Al2FeGa4Y2 (space group I4/mmm, tetragonal) by PBEsol → ΔE_mix vs. Fm-3m Y2FeGa6 and Fm-3m Y2FeAl6 -0.292 meV/atom